At the r²SCAN level, Co5AlSi2 [Pbam] shows a largest atomic magnetic moment of 1.28 μ_B, a μ_0M of 0.00 T, a magnitude of the spin polarization at the Fermi level of 0.00 % and an E(lowest non-FM order) − E(FM) of -20 meV per magnetic atom.
At the r2SCAN+U level, CaMgO4V2 [R-3m] shows a largest atomic magnetic moment of 2.18 μ_B, a μ_0M of 0.00 T and an E(lowest non-FM order) − E(FM) of -181 meV per magnetic atom.